Calculated properties

| compound | system | method | remark | oxygen-17 quadrupolar coupling C_Q [MHz] | electric field gradient asymmetry parameter |
|---|---|---|---|---|---|
| non-crystalline InGaZnO4 formed by cooling at 270 kelvin per picosecond | O atom (neighbours Zn at 1.90 Å (which has 4 O), Zn at 1.95 Å (4 O), In at 2.09 Å (5 O), Zn at 2.09 Å (5 O); 3.29 Å from the defect) at an O vacancy (charge 0; the missing O was bonded to 1 In, 1 Ga and 1 Zn; nearest metals Ga at 1.6 Å, In at 2.4 Å, Zn at 2.5 Å, Zn at 2.8 Å and In at 3.0 Å) | HSE06 on r²SCAN geometries | such values missed their lab check; a learned potential made the glass; it may ionize in a larger cell | -2.65 | 0.48 |